DFT results

monoclinic PtZrSe<sub>3</sub>Te (Pm, monoclinic) was studied in MACE-MPA-0 (machine-learned potential) (remark: doubtful: it includes the strain energy of another functional's geometry), where its E<sub>form</sub> equals -0.71 eV per atom.

Within DFT-r2SCAN, monoclinic Nb<sub>3</sub>VCo<sub>2</sub>Si<sub>4</sub> (C2, monoclinic) is found to have an E<sub>form</sub> of -0.62 eV per atom.

Within LAK, trigonal Ag<sub>2</sub>CuSn (P3m1, trigonal) (remark: doubtful: it includes the strain energy of another functional's geometry) is found to have an E<sub>form</sub> of 0.28 eV per atom.

hexagonal Ti<sub>6</sub>ZnBi<sub>2</sub> (P-62m, hexagonal) was studied in SevenNet-0 (machine-learned potential), where its E<sub>form</sub> equals -0.21 eV per atom.

cubic MgAu<sub>2</sub>Ga (Fm-3m, cubic) was studied in DFT-r2SCAN, where its E<sub>form</sub> equals -0.37 eV per atom.

trigonal ordered Hf<sub>0.5</sub>Zr<sub>0.5</sub>S<sub>0.25</sub>Se<sub>1.75</sub> (P3m1, trigonal) was studied in PET-OMat-S (machine-learned potential) (remark: doubtful: it includes the strain energy of another functional's geometry), where its E<sub>form</sub> equals -1.37 eV per atom.

Within DFT-r2SCAN, tetragonal Cr<sub>8</sub>Pt (I4/mmm, tetragonal) (remark: doubtful: the reference from which the result counts may be unsound) is found to have an E<sub>form</sub> of 0.28 eV per atom.

monoclinic LuNbSe<sub>4</sub> (C2/c, monoclinic) was studied in WC (remark: doubtful: it includes the strain energy of another functional's geometry), where its E<sub>form</sub> equals -1.10 eV per atom.

Within r2SCAN+SOC, tetragonal Y<sub>5</sub>CSe<sub>4</sub> (I4/m, tetragonal) is found to have an E<sub>form</sub> of -1.81 eV per atom.

Within SevenNet-l3i5 (machine-learned potential), Sc5RhAu4 (P4/mmm) is found to have an E<sub>form</sub> of -0.86 eV per atom.

Tl2PbZn2S4 (C2/m) was studied in SevenNet-l3i5 (machine-learned potential), where its E<sub>form</sub> equals -0.56 eV per atom.

Within DFT-HSE06, hexagonal Mg<sub>7</sub>In (P-6m2, hexagonal) (remark: doubtful: it includes the strain energy of another functional's geometry) is found to have an E<sub>form</sub> of -0.05 eV per atom.